rock-salt SrO (space group Fm-3m) | PBEsol | lattice constant a 5.123 Å | density 5.119 g/cm³ | mean distance to the nearest neighbour 2.561 Å | shortest distance from O to its first shell of neighbours 2.561 Å | longest distance from O to its first shell of neighbours 2.561 Å; vs observed: a = 5.16 Å (cubic), density = 4.99 g/cm³ (cubic, single crystal, 300 K)
HfTiNbN3 (space group I4mm) | MACE-MPA-0 (machine-learned potential) | bulk modulus 269 GPa
Rb3LiI4 (space group Pm-3m) | rev-vdW-DF2 | mean electron mass 0.35 m_e
rock salt CaSe (space group Fm-3m), +2.25% strain applied along the [001] axis | PBEsol | density 3.852 g/cm³ | mean distance to the nearest neighbour 2.925 Å | shortest distance from Ca to its first shell of neighbours 2.925 Å | longest distance from Ca to its first shell of neighbours 3.000 Å | mean transverse strain -0.300 %; vs observed: unstrained CaSe (cubic, Fm-3m): density = 3.8 g/cm³ (298 K)